Compound	Symmetry	Case	Theory	Result
WO2	Fm-3m, cubic	-	PET-MAD-S 1.6 (machine-learned potential)	K_0 288 GPa
Hf2TaS5Te	P3m1, trigonal	biaxial ε_∥ = +0.8%, (0001) plane	r²SCAN+D3(BJ)	DOS near E_F (about ±0.2 eV) 0.357 states/eV per atom; ΔE vs. the undeformed cell 1.518 meV atom⁻¹; mean in-plane normal stress in the tension-positive convention 1.193 GPa
Rh2CoNiAl4	P4mm	-	PBEsol	magnetic moment 0.04 Bohr magnetons per atom
GaSnO3	P-31m, trigonal	-	SevenNet-0 (machine-learned potential)	E_form -1.55 eV/atom